Simulation summary

r2SCAN run on MoScO2 [#2] finished: volumetric mass density = 5.83 g/cm3, E_compound − E_competing phases = 120 meV atom⁻¹, cohesion energy = 6.52 eV per atom, DOS(EF) = 0.10 per eV per atom
r2SCAN run on CoMn3 [#63], (0 0 1) surface plane finished: surface formation energy = 2.0 J m-2
r2SCAN+U run on Co2GaF7 [C2221] finished: mean atomic volume = 11 Å³/atom
a test of r2SCAN+U's magnetic order (no splitting calculated) run on Fe11O16 [#10] (remark: not an altermagnet) finished: average altermagnetic splitting ⟨ΔE⟩ from HSE06 = 0.000 eV
r2SCAN run on Ti2ReO6 [Pbcn] finished: net magnetization = 0.0 μ_B/atom
r2SCAN+rVV10 run on InCuBi2O6 [#2] finished: E_f = -1.3 eV per atom
r2SCAN+U+rVV10 run on MoNiCl6 [#148] finished: bulk modulus B0 = 43 GPa
r2SCAN+U run on PdF2 [P21/c], no spin finished: E_f = -1.4 eV per atom [lab value: PdF2 (phase not stated): formation enthalpy -112 kcal/mol (298 K)]
r2SCAN run on TiPtEuTe5 [#6] finished: E_f = -0.8 eV per atom
r2SCAN run on La6Gd2O11 [P63mc] finished: largest atomic magnetic moment = 6.93 μ_B, saturation magnetization = 0.00 T, energy by which FM order is favored over the best competing order = -40.4 meV per magnetic atom
PBEsol+DMFT at 600 K with a fixed double counting run on CuPd2Ni [#225], double counting: fixed, bands: pbesol, kelvin: 600 finished: relative DMFT spectral weight of the magnetic ions at the poorer gap edge (taken as 0 for no gap or a gap set by a wide band) = 0.00 %
r2SCAN+rVV10 run on Al2Mg2C2S [#166] finished: mean atomic volume = 13 Å³/atom